{"formula": "unsupported 8-cation-layer HfO2 (-101) slab cleaved from the monoclinic P21/c phase", "case": "with 3 HCl taken up on each face per 35 Å² cell", "xc": "r2SCAN+rVV10", "remark": "not checked against measurements; some molecules are loosely bound and turn easily; sensitive to the arrangement of H; the k-mesh can miss a band edge", "E_vac − E_CBM(bulk) averaged over both faces [eV]": 3.44}